- (110)-oriented AgCa surface (space group #63), Ca termination above Ag: r²SCAN surface energy 0.76 J/m^2
- C-type yttrium(III) oxide, substitutional Mn on the Y site, crystallographic site 8a located at 0, 0, 0: r2SCAN with HSE06 band edges emission linewidth at 300 K for hole capture by the -1 charge state 0.70 eV
- alpha-Sr2VO4 (space group I4/mmm), neutral Sr vacancy, Sr-rich: r2SCAN+U energy of formation 5.24 eV
- SnPF7 (space group #1), F_{i}: r2SCAN+rVV10 with HSE06 band edges (+/−) defect level above the top of the valence band 2.77 eV, (+/−) defect level below the bottom of the conduction band 3.48 eV